Calculated properties

compound, space group, case, functional, result
Bi2IrO6, Pc, 193Ir Mössbauer spectrum, r2SCAN meta-GGA, nuclear quadrupole splitting of Ir -4.78 mm/s; electric field gradient (EFG) Vzz at iridium nuclei -30.8 ×10²¹ V/m²; (Vxx − Vyy)/Vzz at the Ir site 0.21
pyrochlore Ca2Ir2O7, -, -, r2SCAN meta-GGA, electric field gradient (EFG) Vzz at iridium nuclei -20.5 ×10²¹ V/m²; (Vxx − Vyy)/Vzz at the Ir site 0.00
Fe4Ni5, I4/mmm, -, r2SCAN+SOC, orbital magnetic moment of iron with spins along c 0.056 μB; m_orb(Fe) for M ∥ a 0.055 μB
C11H20AuClN2, C2/c, -, r2SCAN+rVV10, electric field gradient (EFG) Vzz at gold nuclei -66.7 ×10²¹ V/m²; (Vxx − Vyy)/Vzz at the Au site 0.08